With GGA-PBEsol, we obtain for HfZr4O10 [I4/m] (-0.75% biaxial strain in the (001) plane) a cell length a of 7.937 Å, a c lattice constant of 5.073 Å, a density ρ of 7.310 g/cm^3, an average nearest-neighbour interatomic distance of 2.175 Å, a shortest O–X distance (X in the first shell) of 2.170 Å and a longest O bond length in the first coordination shell of 2.187 Å.
Calculations on KLaMg2O4 [P4/mmm] (+1.5% (001) biaxial strain) with GGA-PBEsol yield a cell length a of 4.096 Å, a c lattice constant of 7.082 Å, a density ρ of 4.061 g/cm^3, an average nearest-neighbour interatomic distance of 2.219 Å, a shortest Mg–X distance (X in the first shell) of 2.054 Å and a longest Mg bond length in the first coordination shell of 2.054 Å.
With GGA-PBE, we obtain for BaZrO2Cl2 [P4mm] (at 8 GPa) (remark: doubtful) a hole effective mass (harmonic mean over directions) of 1.504 mₑ.
With HSE06@PBE, we obtain for CaO6SnZr2 [P4/mmm] (constrained to the PbSnZr2O6 lattice) a calculated band-gap energy of 3.95 eV.